Calculated properties

r2SCAN on r2SCAN+rVV10 geometries gives a surface O atom (bonded to 3 La, and to B of the adsorbate; 0.1 Å above the adsorbate-free surface's top heavy atom) beside reacted B2H6 (rearranged) on bare hexagonal La2O3(0001) (coverage 0.83 per nm²) (remark: other products may be lower; a little less sure, as it converged slowly) a Q_Bader of O (final state, incl. core-hole charge) of -0.91 e.
a mean-field microkinetic model on RPBE//rev-vdW-DF2 (worse than guessing on published processes) gives thermal ALD of Pt on Pt(111) from Pt(acac)2, then chd (doses: 10 Pa for 2 s then 100 Pa for 10 s, with 5 s purges, acac: acetylacetonate, chd: 1,3-cyclohexadiene) (remark: this model missed its lab check; the model has no sink for the precursor's carbon, so any that stays limits growth; no growth of Pt; that may be false, as this functional puts deposition too far uphill) a net Pt deposition per ALD cycle at 100 °C of 0.00 atoms/nm², a net Pt deposition per ALD cycle at 200 °C of 0.00 atoms/nm², a net Pt deposition per ALD cycle at 300 °C of 0.00 atoms/nm² and a net Pt deposition per ALD cycle at 400 °C of 0.00 atoms/nm².
hybrid DFT (HSE06) gives Pt adatom on freestanding monolayer 1T-ZrS2 (remark: such values missed their lab check) a (0/−) CTL above the VBM of 2.12 eV, a (0/−) CTL below the CBM of -0.07 eV, an ε(0/-1) vs. vacuum of -4.99 eV, a (−/2−) CTL above the VBM of 2.51 eV, a (−/2−) CTL below the CBM of -0.45 eV and an ε(-1/-2) vs. vacuum of -4.60 eV.
RPBE ΔSCF on r2SCAN+rVV10 geometries gives a Cl atom (bonded to 3 Cu of the surface) of the adsorbed product of the step WCl5 → WCl4* + Cl* on pristine copper (111) substrate (coverage 1.14 per nm²) (remark: its lab check passed, but had no case like this; may be in another magnetic state; the product may have lower forms) an EB(Cl 2p3/2) (EF = 0, calibrated to one experimental line) of 198.19 eV.
DFT (r2SCAN) gives osmium diffusing by the vacancy mechanism in zirconium [P63/mmc, no. 194] (on Zr's site, paired with a vacancy of Zr) (remark: not checked against measurements) a barrier to migration parallel to the (001) plane of 1.18 eV, an upper bound on the 3D migration barrier of 1.42 eV, a highest transition-state energy among the impurity hops, referenced to the ground-state impurity–vacancy complex of 1.18 eV and a binding energy of the solute–vacancy pair (positive values mean binding) of 0.36 eV.
r2SCAN-D4/SMD//B3LYP-D4 gives the Ge(GeH3)2(OH)-H + HO2⁻ reaction (aqueous Ge–H oxidation, Ge cluster model) (3 further explicit waters, etchant at 1 mol/L, one-step oxidation) (remark: this method missed its lab check) a ΔG‡ relative to separated reactants for Ge-O bond formation, H-O bond formation, Ge-H bond breaking, O-O bond breaking and H transfer, 25 °C of 70.1 kJ mol⁻¹.
HISS predicts that Cr_Al in rhombohedral lanthanum aluminate (net spin 2 μB at charge +1 and 3 μB at charge 0) (remark: such values missed their lab check) has a lattice relaxation energy in charge state +1, starting from the relaxed structure of charge state 0 of 1.05 eV, a Huang–Rhys factor in charge state +1, starting from the geometry of charge state 0 of 19, an accepting-mode phonon energy ħΩ for charge state +1, along the +1/0 configuration coordinate of 50 meV, a lattice relaxation energy in charge state 0, starting from the relaxed structure of charge state +1 of 1.11 eV, a Huang–Rhys factor in charge state 0, starting from the geometry of charge state +1 of 20 and an accepting-mode phonon energy ħΩ for charge state 0, along the +1/0 configuration coordinate of 50 meV.
r2SCAN+rVV10//rev-vdW-DF2 gives the reaction CHCCCHCO* → CHCCCHC* + O* on Ir(100) (remark: the same calculation in rev-vdW-DF2 missed its lab check) an activation energy from the adsorbed reactant of 0.95 eV.
optB88-vdW//rev-vdW-DF2 gives the surface reaction CH3CHCHC_ads → CH3CCHC_ads + H_ads on CoSi2(110), Co/Si termination (remark: the same calculation in rev-vdW-DF2 missed its lab check) an activation energy from the adsorbed reactant of 0.49 eV.
RPBE//r2SCAN+rVV10 predicts that the ligand transfer F* + TiCl4 → Cl* + TiFCl3, which hands Cl to a top La atom (originally bonded to 9 F; already with 1 Cl in place of as many F) on LaF3(0001) (1.33 nm² cell) (remark: not checked against measurements; other bonds change too) has an E_ads before reaction (negative = bound) of 0.19 eV, a ΔEr from isolated reactants to desorbed products of -0.14 eV, an energy change from the separated reactants to the products as adsorbed, desorption not included of 0.14 eV and a desorption energy (E_des) of the gas-phase product of -0.29 eV.
DFT (r2SCAN) gives P-4m2 Si3Ge with 3.8×10²⁰ Sb atoms/cm³ occupying 1.04% of the Si positions (ordered alloy, periodic array of neutral dopants, site beside 2 Si and 2 Ge, at the undoped r2SCAN lattice, site symmetry mm2) (remark: not checked against measurements; another form is close in energy, and other methods may prefer it) an average bond length around Sb of 2.583 Å, a minimum nearest-neighbour distance of Sb of 2.562 Å, a maximum nearest-neighbour distance of Sb of 2.604 Å, a displacement Δr of Sb relative to the host lattice site of 0.01 Å and a mean bond distance between the atom to be replaced and its first neighbours in the perfect host crystal of 2.379 Å.
PBEsol on HSE06 geometries predicts that Ag_i in m-hafnium oxide (charge +2, spin 1/2, about Ci symmetry, nucleus: O with 1 Ag at 2.07 Å and 3 Hf at 2.17 to 2.20 Å, 2.07 Å from the atom with the most spin, mean of 2 alike) has an isotropic ¹⁷O HFCC of -30.9 MHz, a ¹⁷O anisotropic HFCC A_aniso (A∥ = A_iso + 2A_aniso) of -23.5 MHz, a ¹⁷O quadrupolar coupling constant CQ of -4.24 MHz and a spin-up minus spin-down electron count in the atom's Voronoi cell of 0.143 electrons.
harmonic transition-state theory on r2SCAN+rVV10//rev-vdW-DF2 gives the reaction Hf(CH3O)(MeCp)2(CH3)(NH2)* → Hf(CH3O)(MeCp)2(CH3)* + NH2* on Hf/N-terminated HfN(100) (remark: the same calculation in rev-vdW-DF2 missed its lab check on barriers) a log10(kf/s⁻¹) at 200 °C of -0.6, a log10(kf/s⁻¹) at 300 °C of 1.7, a log10(kf/s⁻¹) at 400 °C of 3.3 and a log10(k_rev/s⁻¹) at 300 °C, per site at unit coverages of -2.8.
ωB97X-D3(BJ) gives the exchange reaction NiCl2(g) + SiH2I2(g) → NiClI(g) + SiH2ClI(g) a reaction entropy ΔSr (298 K, 1 bar) of 10.8 J/(mol K) and a zero-point vibrational energy contribution to the heat of reaction of 1.0 kJ mol⁻¹.
hybrid DFT (HSE06) predicts that oxygen interstitial near the heterointerface of an amorphous HfO2 film on amorphous In2O3 (1.1 Å into the amorphous In2O3 from interface 2, bonded to 2 In + 1 O at charge +2, bonded to 1 Hf + 3 In at charge -2, Fermi level at the VBM of amorphous In2O3, against O2 molecules) (remark: one site in one model; includes a wider rearrangement of the stack; the defect moves or rebonds away from this site; not converged with the cell's size; not checked against measurements) has a formation energy of the defect with charge q = 0 of 0.69 eV and a formation energy of the defect with charge q = -1 of 3.08 eV.
DFT (r2SCAN) predicts that the Ti-F pair (Ti on Mo's site and F off-centre on a vacant Mo site) in Mo [Im-3m] (108-site supercell) (remark: this method missed its lab check on indium's pairs in Cu and Ag; may include binding to the vacancy beside F) has an E_bind for the most energetically favourable geometry found (positive if bound) of 0.395 eV.
HSE06 ΔSCF on r2SCAN+rVV10 geometries predicts that a Si atom (in H2ISi; bonded to 2 H and I, and to O of the surface) of reacted SiH2I2 (split into H2ISi (on O) and I (on Ti)) on hydroxylated anatase TiO2(001), with 4.7 terminal OH per nm² (coverage 0.78 per nm²) (remark: its lab check passed, but had no case like this; the real surface's full reconstruction is left out; other products may be lower) has an EB(Si 2p3/2) (adsorbate-free surface E_vac = 0, calibrated to one experimental line) of 106.84 eV.
HSE06 on r2SCAN geometries predicts that an O atom (bonded to 3 In and 1 Ga at 1.87 to 2.41 Å) in amorphous multicomponent oxide with In, Ga and Zn cations in a mole ratio of 4:1:1 (defect-free, quenched sample 6) (remark: such values missed their lab check; a learned potential made the glass) has a nuclear quadrupole coupling constant C_Q of ¹⁷O of 3.46 MHz.
r2SCAN-D4//ωB97X-D3(BJ) (ωB97X-V for some structures) gives WCl6 + H2O2 → W(OOH)Cl5 + HCl (gas-phase protonolysis) (remark: the same calculation in ωB97M-V missed its lab check on activation energies) an activation enthalpy ΔH‡ at 298 K for the singlet pathway from isolated reactants of 63.3 kJ mol⁻¹.
DD-r2SCAN gives Ir on Sn's site in rutile SnO2 [P42/mnm] (in its lowest form at each charge) (remark: not checked against measurements) a V_rel (q = +2, EF = VBM) of -4.9 Å3 and a charge-state +2 relaxation volume, Fermi level pinned to the conduction band edge of 12.3 Å3.
r2SCAN-D4//ωB97X-D3(BJ) gives the gas-phase dissociative ionization e⁻ + MoF5(NiPr2) → MoF5 + NiPr2⁺ (rearranged) + 2 e⁻ (remark: not checked against measurements) a 0 K thermochemical limit for the reaction of 6.92 eV.
DD-PBE0 on HSE06 geometries gives the (Zn_Al + Zr_Al) complex in corundum (alumina) (charge +1, spin 1/2, about C1 symmetry, nucleus: Al with 6 O at 1.85 to 1.96 Å, 1.93 Å from the atom with the most spin) (remark: the isotropic part lacks core polarization) a ²⁷Al isotropic hyperfine coupling constant of -15.4 MHz and a b(²⁷Al) = (A∥ − A_iso)/2 of 0.93 MHz.
HSE06-D3(BJ)//r2SCAN+rVV10 gives the etch step (*O)3SnF + HF(g) → (*O)2SnF2···*OH (HF adding across the Sn-O back bond; Sn in place of the reacting Si atom) on OH-terminated SiO2(101) (α-cristobalite, single silanols, 4.9 OH nm⁻²) (1.63 nm² cell) (remark: the product has a lower form) a calculated electronic band gap of the product-adsorbed thin slab, with surface states included of 6.09 eV.
DFT (r2SCAN) gives diffusion of oxygen-site fluorine via oxygen vacancies in zircon-type ZrSiO4 (path: the lowest for long-range travel, charge +1) (remark: a rival form or path lies close; not checked against measurements) a migration barrier at a hydrostatic volumetric strain of -1.5% of 4.117 eV, a migration barrier at a hydrostatic volumetric strain of +1.5% of 4.059 eV, an Em at -2% biaxial (001) in-plane strain of 4.070 eV, an Em at +2% biaxial (001) in-plane strain of 3.952 eV, a diffusion barrier for the most favourable orientation under uniaxial [100] loading, strain -1% of 4.070 eV and a diffusion barrier for the most favourable orientation under uniaxial [100] loading, strain +1% of 4.035 eV.